Calculated properties

1. antipolar orthorhombic (Pbca) ZrO2 with Y on 6.25% of the cation sites and compensating vacancies on 1.56% of the O sites, with the dopants filling adjacent cation planes in turn, normal to the polar phase's c axis, stress-free, Zr30Y2O63 cell: r2SCAN minimum pseudocubic lattice parameter 5.063 Å, bpc (apc ≤ bpc ≤ cpc) 5.125 Å, length of the longest pseudocubic cell edge 5.277 Å
2. monoclinic (P21/c) HfO2 with In on 12.5% of the cation sites and compensating vacancies on 3.12% of the O sites, stress-free, one quasi-random Hf28In4O62 cell: r2SCAN (remark: not checked against measurements) minimum pseudocubic lattice parameter 5.146 Å, bpc (apc ≤ bpc ≤ cpc) 5.172 Å, length of the longest pseudocubic cell edge 5.315 Å
3. monoclinic (P21/c) ZrO2 with Sn on 25% of the cation sites, stress-free, one quasi-random Zr24Sn8O64 cell: HSE06 (remark: not checked against measurements) minimum pseudocubic lattice parameter 5.103 Å, bpc (apc ≤ bpc ≤ cpc) 5.149 Å, length of the longest pseudocubic cell edge 5.412 Å
4. B-doped tetragonal (P42/nmc) ZrO2 with B on 6.25% of cation sites and compensating vacancies on 1.56% of O sites, stress-free, one quasi-random Zr30B2O63 cell: PBEsol (remark: not checked against measurements; the tetragonal cell is distorted, and is tetragonal only on average) minimum pseudocubic lattice parameter 5.083 Å, bpc (apc ≤ bpc ≤ cpc) 5.085 Å, length of the longest pseudocubic cell edge 5.160 Å
5. HfO2, tetragonal, S.G. P42/nmc, cation sites 6.25% Lu and 6.25% Ta, stress-free, one quasi-random Hf28Lu2Ta2O64 cell: r2SCAN (remark: not checked against measurements; the tetragonal cell is distorted, and is tetragonal only on average) minimum pseudocubic lattice parameter 5.074 Å, bpc (apc ≤ bpc ≤ cpc) 5.074 Å, length of the longest pseudocubic cell edge 5.214 Å
6. antipolar Pbca phase of HfO2 with Mg substituted on 3.12% of the cation sites and 1.56% of the O sites vacant for charge compensation, clamped to the polar phase's (111) plane at -1% biaxial strain, in its own lowest orientation, one quasi-random Hf31MgO63 cell: r2SCAN (remark: not checked against measurements) minimum pseudocubic lattice parameter 4.996 Å, bpc (apc ≤ bpc ≤ cpc) 5.054 Å, length of the longest pseudocubic cell edge 5.215 Å
7. P42/nmc tetragonal modification of HfO2, clamped to the polar phase's (011) plane at +2% biaxial strain, in its own lowest orientation: r2SCAN (remark: not checked against measurements; the tetragonal cell is distorted, and is tetragonal only on average) minimum pseudocubic lattice parameter 5.046 Å, bpc (apc ≤ bpc ≤ cpc) 5.046 Å, length of the longest pseudocubic cell edge 5.352 Å
8. antipolar Pbca phase of ZrO2 with Gd substituted on 6.25% of the cation sites and 1.56% of the O sites vacant for charge compensation, clamped to the polar phase's (111) plane at +2% biaxial strain, in its own lowest orientation, one quasi-random Zr30Gd2O63 cell: r2SCAN+rVV10 (remark: not checked against measurements) minimum pseudocubic lattice parameter 5.106 Å, bpc (apc ≤ bpc ≤ cpc) 5.156 Å, length of the longest pseudocubic cell edge 5.309 Å
9. O-deficient, Sr-doped monoclinic ZrO2 (P21/c), 3.12% of cation sites holding Sr and 1.56% of O sites empty for charge neutrality, clamped to the polar phase's (001) plane at +1% biaxial strain, in its own lowest orientation, one quasi-random Zr31SrO63 cell: LDA (remark: not checked against measurements) minimum pseudocubic lattice parameter 5.071 Å, bpc (apc ≤ bpc ≤ cpc) 5.210 Å, length of the longest pseudocubic cell edge 5.275 Å
10. monoclinic ZrO2 (P21/c) with 3.12% of its metal sites occupied by Sn and 1.56% of its O sites empty, the vacancies being uncompensated, stress-free, one quasi-random Zr31SnO63 cell: r2SCAN (remark: not checked against measurements) minimum pseudocubic lattice parameter 5.139 Å, bpc (apc ≤ bpc ≤ cpc) 5.237 Å, length of the longest pseudocubic cell edge 5.324 Å
11. Pbcn-phase HfO2 with Si substituting 6.25% of the cations, clamped to the polar phase's (001) plane at +3% biaxial strain, in its own lowest orientation, one quasi-random Hf30Si2O64 cell: r2SCAN+rVV10 (remark: not checked against measurements) minimum pseudocubic lattice parameter 4.929 Å, bpc (apc ≤ bpc ≤ cpc) 5.137 Å, length of the longest pseudocubic cell edge 5.428 Å
12. tetragonal (P42/nmc) HfO2 with Te on 12.5% of the cation sites, stress-free, one quasi-random Hf28Te4O64 cell: PBEsol (remark: not checked against measurements; the tetragonal cell is distorted, and is tetragonal only on average) minimum pseudocubic lattice parameter 5.100 Å, bpc (apc ≤ bpc ≤ cpc) 5.127 Å, length of the longest pseudocubic cell edge 5.253 Å
13. antipolar Pbca phase of ZrO2 with La substituted on 6.25% of the cation sites and 1.56% of the O sites vacant for charge compensation, stress-free, one quasi-random Zr30La2O63 cell: r2SCAN+rVV10 (remark: not checked against measurements) minimum pseudocubic lattice parameter 5.061 Å, bpc (apc ≤ bpc ≤ cpc) 5.128 Å, length of the longest pseudocubic cell edge 5.288 Å
14. antipolar orthorhombic (Pbca) ZrO2 doped with 3.12 cat.% Sn, stress-free, one quasi-random Zr31SnO64 cell: r2SCAN (remark: not checked against measurements) minimum pseudocubic lattice parameter 5.044 Å, bpc (apc ≤ bpc ≤ cpc) 5.097 Å, length of the longest pseudocubic cell edge 5.267 Å
15. non-polar orthorhombic (Pbcn) Hf0.5Zr0.5O2 with Gd on 6.25% of the cation sites and F on 3.12% of the anion sites, stress-free, one quasi-random Hf15Zr15Gd2O62F2 cell: PBEsol (remark: not checked against measurements) minimum pseudocubic lattice parameter 4.995 Å, bpc (apc ≤ bpc ≤ cpc) 5.207 Å, length of the longest pseudocubic cell edge 5.689 Å
16. monoclinic (P21/c) ZrO2 with Si on 3.12% of the cation sites and uncompensated vacancies on 1.56% of the O sites, stress-free, one quasi-random Zr31SiO63 cell: r2SCAN (remark: not checked against measurements) minimum pseudocubic lattice parameter 5.149 Å, bpc (apc ≤ bpc ≤ cpc) 5.184 Å, length of the longest pseudocubic cell edge 5.352 Å
17. ZrO2 with the monoclinic P21/c structure and dual cation substitution by Gd (6.25%) and Ta (6.25%), stress-free, one quasi-random Zr28Gd2Ta2O64 cell: LDA (remark: not checked against measurements) minimum pseudocubic lattice parameter 5.095 Å, bpc (apc ≤ bpc ≤ cpc) 5.195 Å, length of the longest pseudocubic cell edge 5.243 Å
18. t-ZrO2 (space group P42/nmc) co-doped with 3.12% Gd and 3.12% Sc on cation sites plus 1.56% compensating V_O per O site, stress-free, one quasi-random Zr30GdScO63 cell: r2SCAN (remark: not checked against measurements) minimum pseudocubic lattice parameter 5.103 Å, bpc (apc ≤ bpc ≤ cpc) 5.104 Å, length of the longest pseudocubic cell edge 5.213 Å
19. tetragonal (P42/nmc) Hf0.5Zr0.5O2 with uncompensated vacancies on 1.56% of the O sites, stress-free, one quasi-random Hf16Zr16O63 cell: LDA (remark: not checked against measurements) minimum pseudocubic lattice parameter 5.015 Å, bpc (apc ≤ bpc ≤ cpc) 5.015 Å, length of the longest pseudocubic cell edge 5.103 Å
20. P42/nmc tetragonal modification of Hf0.5Zr0.5O2, clamped to the polar phase's (111) plane at 0% biaxial strain, in its own lowest orientation, one quasi-random Hf16Zr16O64 cell: LDA (remark: not checked against measurements) minimum pseudocubic lattice parameter 5.016 Å, bpc (apc ≤ bpc ≤ cpc) 5.018 Å, length of the longest pseudocubic cell edge 5.123 Å
21. O-deficient, Y-doped monoclinic Hf0.5Zr0.5O2 (P21/c), 6.25% of cation sites holding Y and 1.56% of O sites empty for charge neutrality, clamped to the polar phase's (001) plane at -3% biaxial strain, in its own lowest orientation, one quasi-random Hf15Zr15Y2O63 cell: r2SCAN+rVV10 (remark: not checked against measurements) minimum pseudocubic lattice parameter 4.903 Å, bpc (apc ≤ bpc ≤ cpc) 5.104 Å, length of the longest pseudocubic cell edge 5.430 Å
22. tetragonal (P42/nmc) HfO2 with Y on 6.25% of the cation sites and compensating vacancies on 1.56% of the O sites, clamped to the polar phase's (001) plane at -1% biaxial strain, in its own lowest orientation, one quasi-random Hf30Y2O63 cell: r2SCAN (remark: not checked against measurements; the tetragonal cell is distorted, and is tetragonal only on average) minimum pseudocubic lattice parameter 4.995 Å, bpc (apc ≤ bpc ≤ cpc) 5.119 Å, length of the longest pseudocubic cell edge 5.208 Å
23. ZrO2, tetragonal, S.G. P42/nmc, cation sites 6.25% La and 3.12% W, stress-free, one quasi-random Zr29La2WO64 cell: r2SCAN+rVV10 (remark: not checked against measurements) minimum pseudocubic lattice parameter 5.124 Å, bpc (apc ≤ bpc ≤ cpc) 5.124 Å, length of the longest pseudocubic cell edge 5.231 Å
24. antipolar Pbca phase of HfO2 with Ca substituted on 9.38% of the cation sites and 4.69% of the O sites vacant for charge compensation, stress-free, one quasi-random Hf29Ca3O61 cell: PBEsol (remark: not checked against measurements) minimum pseudocubic lattice parameter 5.047 Å, bpc (apc ≤ bpc ≤ cpc) 5.108 Å, length of the longest pseudocubic cell edge 5.180 Å
25. tetragonal (P42/nmc) Hf0.5Zr0.5O2 with Ga on 6.25% of the cation sites and compensating vacancies on 1.56% of the O sites, clamped to the polar phase's (111) plane at -2% biaxial strain, in its own lowest orientation, one quasi-random Hf15Zr15Ga2O63 cell: r2SCAN (remark: not checked against measurements; the tetragonal cell is distorted, and is tetragonal only on average) minimum pseudocubic lattice parameter 5.089 Å, bpc (apc ≤ bpc ≤ cpc) 5.104 Å, length of the longest pseudocubic cell edge 5.254 Å
26. La-doped tetragonal (P42/nmc) Hf0.5Zr0.5O2 with La on 6.25% of cation sites and compensating vacancies on 1.56% of O sites, clamped to the polar phase's (111) plane at -1% biaxial strain, in its own lowest orientation, one quasi-random Hf15Zr15La2O63 cell: LDA (remark: not checked against measurements; the tetragonal cell is distorted, and is tetragonal only on average) minimum pseudocubic lattice parameter 5.055 Å, bpc (apc ≤ bpc ≤ cpc) 5.064 Å, length of the longest pseudocubic cell edge 5.136 Å
27. monoclinic HfO2 (P21/c) alloyed with Ti at 9.38% of the metal sites, stress-free, one quasi-random Hf29Ti3O64 cell: r2SCAN+rVV10 (remark: not checked against measurements) minimum pseudocubic lattice parameter 5.064 Å, bpc (apc ≤ bpc ≤ cpc) 5.156 Å, length of the longest pseudocubic cell edge 5.249 Å
28. tetragonal (P42/nmc) ZrO2 with Sb on 12.5% of the cation sites and compensating vacancies on 3.12% of the O sites, stress-free, one quasi-random Zr28Sb4O62 cell: LDA (remark: not checked against measurements; the tetragonal cell is distorted, and is tetragonal only on average) minimum pseudocubic lattice parameter 5.051 Å, bpc (apc ≤ bpc ≤ cpc) 5.079 Å, length of the longest pseudocubic cell edge 5.164 Å
29. antipolar orthorhombic (Pbca) Hf0.5Zr0.5O2 doped with 6.25 cat.% Ce, clamped to the polar phase's (001) plane at +2% biaxial strain, in its own lowest orientation, one quasi-random Hf15Zr15Ce2O64 cell: LDA (remark: not checked against measurements) minimum pseudocubic lattice parameter 4.915 Å, bpc (apc ≤ bpc ≤ cpc) 5.125 Å, length of the longest pseudocubic cell edge 5.319 Å
30. monoclinic (P21/c) HfO2 with Si on 3.12% of the cation sites and uncompensated vacancies on 3.12% of the O sites, stress-free, one quasi-random Hf31SiO62 cell: HSE06 (remark: not checked against measurements) minimum pseudocubic lattice parameter 5.140 Å, bpc (apc ≤ bpc ≤ cpc) 5.146 Å, length of the longest pseudocubic cell edge 5.314 Å
31. tetragonal P42/nmc phase of HfO2 with Y on 6.25% of the cation sublattice, 1.56% of O sites vacant for charge compensation and a further 3.12% vacant without compensation, stress-free, one quasi-random Hf30Y2O61 cell: PBEsol (remark: not checked against measurements) minimum pseudocubic lattice parameter 5.063 Å, bpc (apc ≤ bpc ≤ cpc) 5.063 Å, length of the longest pseudocubic cell edge 5.143 Å
32. Zr-doped monoclinic (P21/c) HfO2 with 50% of the cation sites substituted, the dopants filling adjacent cation planes in turn, normal to the polar phase's c axis, stress-free, Hf16Zr16O64 cell: HSE06 minimum pseudocubic lattice parameter 5.138 Å, bpc (apc ≤ bpc ≤ cpc) 5.186 Å, length of the longest pseudocubic cell edge 5.312 Å